structurally distorted (100)-oriented cubic TaN with a bare surface, surface Ta atom (bonded to H and 5 N; 0.5 Å below the adsorbate-free surface's top heavy atom) beside reacted HBr (split into Br (on Ta) and H (on Ta)), adsorbed at an areal density of 0.65/nm² by r2SCAN on r2SCAN+rVV10 geometries (remark: the thin slab distorts; the surface is metastable, as it has a lower form; other products may be lower) → Bader charge of Ta (ground state) 2.00 e, Bader charge of Ta (with the core hole, counting its charge) 1.46 e